Crystal & System & Functional & Remark & Vertical distance from the sheet midplane [Å] \\
\hline
one Na atom on free-standing pristine monolayer 1H-MoS2, at 6% biaxial tension & where it lands & r2SCAN+rVV10 & this method missed its lab check & 3.47 \\